CSi3 (11-20) (P3m1, #156), 8.4 Å film
functional: PBE
remark: doubtful: it includes the strain energy of another functional's geometry
surface energy: 0.56 J/m2

indium scandium zinc oxide InScZnO4 (R3m, #160), (11-20)-oriented surface, 5.1 Å film
functional: r²SCAN
remark: doubtful: it includes the strain energy of another functional's geometry
surface energy: 1.29 J/m2

zinc-blende CdS (F-43m), (110) surface, 10.3 Å film
functional: PBEsol
surface energy: 0.44 J/m2

aluminum antimonide AlSb, (110)-oriented surface, 10.9 Å film
functional: PBEsol
surface energy: 0.64 J/m2

α-NaS (10-10), 4.4 Å film
functional: PET-MAD-S 1.6 (machine-learned potential)
surface energy: 0.48 J/m2

CuGaSTe (11-20) (R3m, #160), 4.0 Å film
functional: PBEsol
surface energy: 0.28 J/m2

TiGe2O6 (001) (C2, #5), 17.3 Å film
functional: PBEsol
surface energy: 0.71 J/m2

C54 TiGe2 (100), 3.7 Å film
functional: PBEsol
surface energy: 1.65 J/m2

TiTaAl4 intermetallic (Amm2, #38), (010)-oriented surface, 3.9 Å film
functional: SevenNet-l3i5 (machine-learned potential)
surface energy: 1.65 J/m2

cobalt nickel telluride CoNiTe4 (P-3m1, #164), (10-10)-oriented surface, 6.6 Å film
functional: PBE
surface energy: 0.45 J/m2

indium gallium magnesium oxide InGaMgO4 (R3m, #160), (11-20)-oriented surface, 8.4 Å film
functional: r²SCAN
remark: doubtful: it includes the strain energy of another functional's geometry
surface energy: 1.37 J/m2

scandium indium nitride ScInN2 (P4/mmm, #123), (110)-oriented surface, 6.8 Å film
functional: LDA
remark: doubtful: it includes the strain energy of another functional's geometry
surface energy: 1.28 J/m2

lutetium indium nitride Lu2In3N5 (Immm, #71), (001)-oriented surface, 8.3 Å film
functional: optB88-vdW
remark: doubtful: it includes the strain energy of another functional's geometry
surface energy: 1.94 J/m2

Al5P3N2 (11-20) (R3m, #160), 3.6 Å film
functional: PBE
surface energy: 0.31 J/m2

AlB2-type VB2 (P6/mmm), (11-20) surface, 4.5 Å film
functional: PBE
surface energy: 3.30 J/m2

ferroelectric LiTaO3 (11-20) (R3c, #161), 10.3 Å film
functional: PBEsol
surface energy: 1.33 J/m2

Zn2As3I (001) (C2/c, #15), 7.7 Å film
functional: PET-MAD-S 1.6 (machine-learned potential)
surface energy: 0.79 J/m2

tetragonal Fe2As (100) (P4/nmm, #129), 3.7 Å film
functional: r²SCAN
remark: doubtful: it includes the strain energy of another functional's geometry
surface energy: 1.02 J/m2

Nb2Mo3 intermetallic (I4/mmm, #139), (110)-oriented surface, 9.0 Å film
functional: r²SCAN
surface energy: 2.73 J/m2

scandium sulfide Sc2S3 (C2/m, #12), (010)-oriented surface, 16.4 Å film
functional: vdW-DF-cx
remark: doubtful: it includes the strain energy of another functional's geometry
surface energy: 0.76 J/m2

Ni4GeSi (100) (Pmn2_1, #31), 3.7 Å film
functional: PBEsol
surface energy: 2.02 J/m2

Ga2Al3P2As3 (010) (Cm, #8), 4.0 Å film
functional: PBE+D3
remark: doubtful: it includes the strain energy of another functional's geometry
surface energy: 0.74 J/m2

beta-MoB2 (11-20) (R-3m, #166), 6.0 Å film
functional: r²SCAN
remark: doubtful: it includes the strain energy of another functional's geometry
surface energy: 3.06 J/m2

zinc tin oxide ZnSnO3 (C2/m, #12), (100)-oriented surface, 6.3 Å film
functional: PBE
surface energy: 0.55 J/m2